Calculated properties

CaPtSe3 (P63/mmc); MACE-MPA-0 (machine-learned potential) (remark: doubtful: it relaxed to a cell whose proportions differ from the given one's by over 8%); elastic constant C11: 38.04 GPa; elastic constant C12: 92.09 GPa; elastic constant C13: 42.56 GPa; elastic constant C33: 91.19 GPa; elastic constant C44: -40.43 GPa
Co4Pd4Ni (I4/mmm, No. 139); PBEsol; density of states within about 0.2 eV of the Fermi level: 0.890 states/eV per atom; spin polarisation near the Fermi level: -62.96 %; largest spin moment on one atom: 1.923 μB
MgCd2Sn2Se5 (R-3m, No. 166), R-3m order with 20% unlike pairs; PET-OMAD-S (machine-learned potential); shear modulus (Hill average): 25.05 GPa; Young's modulus (Hill average): 65.78 GPa; highest zone-centre vibration of the computed cell: 254.2 cm⁻¹; energy relative to the R3m order with 20% unlike pairs: -0.238 meV/atom; Poisson's ratio (Hill average): 0.313; longitudinal speed of sound in a polycrystal: 3.845 km/s
Mn5Fe2Pd7 (P4/mmm); HSE06 (remark: not the ground state; doubtful: the cell isn't fully relaxed); energy of formation: -0.55 eV/atom